Calculated properties

[HSE06@PBE] (10-10)-oriented Al2GaInO6 surface in P-3m1, No. 164, film 8.2 angstroms in thickness: EA = 4.01 eV
[PBE] KLiZnS2 in I-4m2, (100) surface, 3.9 Å film: EA = 2.18 eV
[PBEsol0] In3Ga3Sb2As4 in Cm, (010) surface, 12.8 Å film: EA = 3.61 eV
[r2SCAN] AlSb in F-43m, (110) surface, 13.2 Å film: EA = 4.13 eV; vs experiment: electron affinity 3.65 eV (single crystal, (110) face, photoelectric threshold minus gap)
[r2SCAN] (111)-oriented vacancy-ordered double perovskite Cl6Cs2Sn surface, film 18.6 angstroms in thickness: EA = 3.84 eV
[r²SCAN+D3(BJ)] BiCaFS2 in P4/nmm, No. 129, two-dimensional (2D) nanosheet, 2 ML (remark: doubtful: the k-points may have missed a band edge, or a crossing of bands): EA = 4.32 eV
[r²SCAN+rVV10] (010)-oriented AlGaO3 surface in Cc, No. 9, film 5.6 angstroms in thickness: EA = 3.64 eV
[PBEsol] C in Fd-3m, (110) surface, 6.3 Å film, hydrogen-capped: EA = 1.05 eV
[LDA] GaTe in R3m, sheet, 1 layer: EA = 4.16 eV
[AM05] (11-20)-oriented GaIn2Sb3 surface in P3m1, No. 156, film 9.0 angstroms in thickness: EA = 3.67 eV
[HSE03] ordered Sb2Se0.5S2.5, two-dimensional (2D) nanosheet (remark: doubtful): EA = 4.49 eV
[PBE+D3(BJ)] beta-GaSe in P63/mmc, sheet, 3 layers: EA = 4.01 eV; vs experiment: GaSe (phase not stated): electron affinity 3.35 eV
[PBEsol] (11-20)-oriented CdMgSSe surface in P3m1, No. 156, film 4.2 angstroms in thickness: EA = 3.59 eV
[HSE06@PBE] Bi2OS2 in P4/nmm, No. 129, two-dimensional (2D) nanosheet, 1-layer slab: EA = 3.92 eV
[HSEsol] InTe, Hg substituting for In in a sheet, 1 in 18 (remark: doubtful): EA = 5.26 eV
[PBE] orthorhombic ZnSb in Pbca, (010) surface, 11.7 Å film: EA = 4.03 eV